Simulation summary

| Crystal | Space group | System | Functional | Result |
|---|---|---|---|---|
| monoclinic Bi3SbSe3Te3 | Cm | - | r²SCAN+D3(BJ) | average interlayer spacing 10.10 Å |
| tetragonal PTa(110) surface | I4_1md | t_film = 8.3 Å | DFT-r2SCAN | E_vac − E_CBM 3.98 eV |